Calculated properties

Hf2TiN2 in No. 160 / r2SCAN / magnetic moment: 0.00 μB/atom
MnPt5 in No. 65 / r2SCAN / formation energy: -0.36 eV/atom
AgCd2InS4 in No. 8 / ensemble Monte Carlo (on r2SCAN's valleys corrected by HSE06) / fall of the electrons' velocity between the field of its maximum and twice that field: 27 % / maximum drift velocity of electrons: 1.83 10⁷ cm/s / field at which electrons reach 90% of their maximum velocity: 37 kV/cm / electron mobility along the field by Monte Carlo: 600 cm²/(V s) / field at the electrons' peak velocity: 51 kV/cm / mean energy of electrons at 100 kV/cm: 0.886 eV
Mn7F16 in No. 148 / HSE06 / calculated least direct gap: 1.47 eV
InSb3Se6 in P21/m, (100) surface / r2SCAN+rVV10 / surface energy: 0.18 J/m2
Co(SO4)F in No. 2 / HSE06 / calculated band gap: 2.82 eV
Ti4AlC2 in Cmcm / PBEsol / bulk modulus: 171 GPa
SrMnGe2O6 in C2/c / HSE06, on the structure from r2SCAN+U, of the electrons alone, at long wavelengths / birefringence: 0.040 / refractive index: 1.811
OsSn in No. 198 / r2SCAN / density: 14.74 g/cm³ / energy above competing phases: 457 meV/atom / cohesive energy: 5.23 eV/atom
V2GaN in No. 194 / PBEsol / density: 6.77 g/cm³ / energy above competing phases: -24 meV/atom / states at Fermi level: 0.74 per eV per atom
zincblende CuI / r2SCAN+rVV10 / bulk modulus: 47 GPa [lab value: bulk modulus 35.5 GPa]
SrZn2O3 in No. 36 / HSE06 / calculated band gap: 3.30 eV
Er2Ir3Si in No. 166, pair: Ir Si / a learned potential / cost of the cheapest exchange of two atoms by a learned potential, in cells that it relaxed and DFT didn't: 1.17 eV / height of the lowest other order in the smallest cells, or in any if it lies clearly below the crystal, by a learned potential, in cells that it relaxed and DFT didn't: 17 meV per atom
Ag2HgSnSe2S2 in No. 5 / HSE06 / calculated least direct gap: 0.75 eV
Tl3Mn2F7 in No. 139 / r2SCAN / density: 7.17 g/cm³ / energy above competing phases: 9 meV/atom / cohesive energy: 3.98 eV/atom
BaAu2O4 in No. 88 / Meep, on r2SCAN with the gap of HSE06 / efficiency of a flat lens's zone at 532 nm: 53.1 %
BaY2NiO5 in No. 71 / r2SCAN+U / density: 6.11 g/cm³ / energy above competing phases: 9 meV/atom
Ti2CuSb3(0 0 1) surface in No. 115 / r2SCAN+rVV10 / surface energy: 0.90 J/m2
Zr2Mo2C3 in No. 12 / isotropic Eliashberg theory in r2SCAN / superconducting temperature by isotropic Eliashberg theory: 1.9 K
La2MgIn8 in No. 123 / r2SCAN / magnetic moment: 0.00 μB/atom
Sn7GeO16 in Immm / r2SCAN / magnetic moment: 0.00 μB/atom
Mn6CoRu(1 3 1) surface in No. 65 / r2SCAN / surface energy: 2.21 J/m2
Ba4Nb2WO12 in No. 160 / r2SCAN / shear modulus: 62 GPa / Young's modulus: 158 GPa
CaZr5O11 in No. 63 / r2SCAN / shear modulus: 58 GPa / Young's modulus: 154 GPa
Zr3Bi2Sb in Cmcm / r2SCAN+rVV10 / magnetic moment: 0.00 μB/atom
Au3HfTe4 in No. 215 / r2SCAN / shear modulus: 14 GPa / Young's modulus: 36 GPa
CdZn3Se4 in No. 215 / HSEsol (remark: without LO-TO splitting) / highest zone-center phonon: 214 cm-1
Cd4TeS3 in No. 31 / r2SCAN+rVV10 / density: 5.15 g/cm³ / energy above competing phases: 15 meV/atom / cohesive energy: 2.83 eV/atom
HgCd2Te3 in No. 36 / r2SCAN / formation energy: -0.44 eV/atom
Cu3ZnV4O14 in No. 1 / r2SCAN+U with independent particles and r2SCAN+U's gap, at long wavelengths / long-wave birefringence by independent particles: 0.227 / long-wave refractive index by independent particles: 2.23
BaCaAg in P21/c / r2SCAN / magnetic moment: 0.00 μB/atom
Sr2P2S6 in No. 14 / r2SCAN / bulk modulus: 32 GPa